{"compound": "ZnMoO4", "space_group": "#15", "method": "r²SCAN+rVV10", "DOS effective mass m*_DOS (holes) [m0]": 3.2, "valence band effective density of states Nv at 300 K [cm⁻³]": 1.5e+20, "E(VB) − E(VB−1) [eV]": 0.10}
{"compound": "CaGeBr4", "space_group": "#5", "method": "r²SCAN+rVV10", "DOS effective mass m*_DOS (holes) [m0]": 2.2, "valence band effective density of states Nv at 300 K [cm⁻³]": 8.4e+19, "E(VB) − E(VB−1) [eV]": 1.09}
{"compound": "RhS2O6F2", "space_group": "#2", "method": "r²SCAN+rVV10", "DOS effective mass m*_DOS (holes) [m0]": 7.8, "valence band effective density of states Nv at 300 K [cm⁻³]": 5.4e+20, "energy offset ΔE to the next same-spin valence band [eV]": 0.17}
{"compound": "InSbBr6", "space_group": "C2", "method": "r²SCAN+rVV10", "DOS effective mass m*_DOS (holes) [m0]": 3.7, "valence band effective density of states Nv at 300 K [cm⁻³]": 1.8e+20, "E(VB) − E(VB−1) [eV]": 0.86}
{"compound": "InTeSe", "space_group": "P21/c", "method": "r²SCAN+rVV10", "DOS effective mass m*_DOS (holes) [m0]": 1.6, "valence band effective density of states Nv at 300 K [cm⁻³]": 4.9e+19, "E(VB) − E(VB−1) [eV]": 0.00}
{"compound": "Mg(HSO4)2·H2O", "space_group": "#14", "method": "r²SCAN+rVV10", "DOS effective mass m*_DOS (holes) [m0]": 23, "valence band effective density of states Nv at 300 K [cm⁻³]": 2.7e+21, "E(VB) − E(VB−1) [eV]": 0.00}
{"compound": "Cr(NH3)F3", "space_group": "#39", "method": "r²SCAN+U+rVV10", "DOS effective mass m*_DOS (holes) [m0]": 11, "valence band effective density of states Nv at 300 K [cm⁻³]": 9.1e+20, "energy offset ΔE to the next same-spin valence band [eV]": 0.02}
{"compound": "Au2O(TeO3)2", "space_group": "Pba2", "method": "r²SCAN+rVV10", "DOS effective mass m*_DOS (holes) [m0]": 4.6, "valence band effective density of states Nv at 300 K [cm⁻³]": 2.5e+20, "E(VB) − E(VB−1) [eV]": 0.00}
{"compound": "AuAlS2", "space_group": "#15", "method": "r²SCAN+rVV10", "DOS effective mass m*_DOS (holes) [m0]": 1.7, "valence band effective density of states Nv at 300 K [cm⁻³]": 5.5e+19, "E(VB) − E(VB−1) [eV]": 0.59}
{"compound": "BiPaSe4", "space_group": "#10", "method": "r²SCAN+rVV10", "DOS effective mass m*_DOS (holes) [m0]": 1.5, "valence band effective density of states Nv at 300 K [cm⁻³]": 4.4e+19, "E(VB) − E(VB−1) [eV]": 0.36}
{"compound": "VOF3", "space_group": "#14", "method": "r²SCAN+rVV10", "DOS effective mass m*_DOS (holes) [m0]": 19, "valence band effective density of states Nv at 300 K [cm⁻³]": 2.1e+21, "E(VB) − E(VB−1) [eV]": 0.00}
{"compound": "TlYHgS3", "space_group": "#63", "method": "r²SCAN+rVV10", "DOS effective mass m*_DOS (holes) [m0]": 1.5, "valence band effective density of states Nv at 300 K [cm⁻³]": 4.4e+19, "E(VB) − E(VB−1) [eV]": 0.31}
{"compound": "Cr2O5", "space_group": "#63", "method": "r²SCAN+U+rVV10", "DOS effective mass m*_DOS (holes) [m0]": 17, "valence band effective density of states Nv at 300 K [cm⁻³]": 1.8e+21, "energy offset ΔE to the next same-spin valence band [eV]": 0.03}
{"compound": "Nb2WSe4S2", "space_group": "P3m1", "method": "DFT-HSE06", "DOS effective mass m*_DOS (holes) [m0]": 0.70, "valence band effective density of states Nv at 300 K [cm⁻³]": 1.5e+19}
{"compound": "MnS2", "space_group": "#12", "method": "r²SCAN+rVV10", "DOS effective mass m*_DOS (holes) [m0]": 1.0, "valence band effective density of states Nv at 300 K [cm⁻³]": 2.5e+19, "energy offset ΔE to the next same-spin valence band [eV]": 0.02}
{"compound": "C8H6FKO3", "space_group": "#14", "method": "r²SCAN+rVV10", "DOS effective mass m*_DOS (holes) [m0]": 7.1, "valence band effective density of states Nv at 300 K [cm⁻³]": 4.8e+20, "E(VB) − E(VB−1) [eV]": 0.00}
{"compound": "(NH4)2Cd3(SO4)3(OH)2·2H2O", "space_group": "#36", "method": "r²SCAN+rVV10", "DOS effective mass m*_DOS (holes) [m0]": 12, "valence band effective density of states Nv at 300 K [cm⁻³]": 1e+21, "E(VB) − E(VB−1) [eV]": 0.00}
{"compound": "InHfF5", "space_group": "#71", "method": "r²SCAN+rVV10", "DOS effective mass m*_DOS (holes) [m0]": 11, "valence band effective density of states Nv at 300 K [cm⁻³]": 9e+20, "E(VB) − E(VB−1) [eV]": 2.00}
{"compound": "C5H6N3NaO7", "space_group": "#11", "method": "r²SCAN+rVV10", "DOS effective mass m*_DOS (holes) [m0]": 11, "valence band effective density of states Nv at 300 K [cm⁻³]": 9.8e+20, "E(VB) − E(VB−1) [eV]": 0.00}
{"compound": "Bi2N2Se3", "space_group": "P-1", "method": "r²SCAN+rVV10", "DOS effective mass m*_DOS (holes) [m0]": 1.4, "valence band effective density of states Nv at 300 K [cm⁻³]": 4e+19, "E(VB) − E(VB−1) [eV]": 0.69}
{"compound": "C3H6BiN9O", "space_group": "#14", "method": "r²SCAN+rVV10", "DOS effective mass m*_DOS (holes) [m0]": 4.6, "valence band effective density of states Nv at 300 K [cm⁻³]": 2.5e+20, "E(VB) − E(VB−1) [eV]": 0.04}
{"compound": "Tl2Ba2CaCu2O8", "space_group": "I4/mmm", "method": "DFT-HSE06", "DOS effective mass m*_DOS (holes) [m0]": 2.9, "valence band effective density of states Nv at 300 K [cm⁻³]": 1.2e+20}
{"compound": "SrCaAt4", "space_group": "P2/m", "method": "r²SCAN+rVV10", "DOS effective mass m*_DOS (holes) [m0]": 0.86, "valence band effective density of states Nv at 300 K [cm⁻³]": 2e+19, "E(VB) − E(VB−1) [eV]": 0.13}
{"compound": "GaSnO2Cl", "space_group": "#11", "method": "r²SCAN+rVV10", "DOS effective mass m*_DOS (holes) [m0]": 2.5, "valence band effective density of states Nv at 300 K [cm⁻³]": 1e+20, "E(VB) − E(VB−1) [eV]": 0.88}
{"compound": "Bi2OSe2", "space_group": "#72", "method": "DFT-r2SCAN", "DOS effective mass m*_DOS (holes) [m0]": 4.4, "valence band effective density of states Nv at 300 K [cm⁻³]": 2.3e+20, "E(VB) − E(VB−1) [eV]": 0.12}
{"compound": "AgPdBr3", "space_group": "#2", "method": "r²SCAN+rVV10", "DOS effective mass m*_DOS (holes) [m0]": 4.8, "valence band effective density of states Nv at 300 K [cm⁻³]": 2.6e+20, "E(VB) − E(VB−1) [eV]": 0.07}
{"compound": "ordered CdBr1.5Cl0.5", "space_group": "#6", "method": "r²SCAN+rVV10", "DOS effective mass m*_DOS (holes) [m0]": 5.1, "valence band effective density of states Nv at 300 K [cm⁻³]": 2.9e+20, "E(VB) − E(VB−1) [eV]": 0.00}
{"compound": "NaBeGaCl4", "space_group": "#11", "method": "DFT-r2SCAN", "DOS effective mass m*_DOS (holes) [m0]": 2.0, "valence band effective density of states Nv at 300 K [cm⁻³]": 7.1e+19, "E(VB) − E(VB−1) [eV]": 0.00}
{"compound": "FeVCl6", "space_group": "C2/c", "method": "r²SCAN+U+rVV10", "DOS effective mass m*_DOS (holes) [m0]": 17, "valence band effective density of states Nv at 300 K [cm⁻³]": 1.8e+21, "energy offset ΔE to the next same-spin valence band [eV]": 0.03}
{"compound": "HfSe3", "space_group": "#11", "method": "r²SCAN+rVV10", "DOS effective mass m*_DOS (holes) [m0]": 1.7, "valence band effective density of states Nv at 300 K [cm⁻³]": 5.8e+19, "E(VB) − E(VB−1) [eV]": 0.00}
{"compound": "HoPSe2S2", "space_group": "#2", "method": "r²SCAN+rVV10", "DOS effective mass m*_DOS (holes) [m0]": 2.6, "valence band effective density of states Nv at 300 K [cm⁻³]": 1e+20, "E(VB) − E(VB−1) [eV]": 0.14}